## InP, ($\mathrm{N_{P}}$–$\mathrm{Va_{P}}$) defect complex
hybrid DFT (HSE06) results
trap level E$_{t}$ − E$_{v}$ (+3/+1): 0.31 eV
trap depth E$_{c}$ − E$_{t}$ (+3/+1): 1.04 eV
trap level E$_{t}$ − E$_{v}$ (+1/-1): 1.03 eV
trap depth E$_{c}$ − E$_{t}$ (+1/-1): 0.32 eV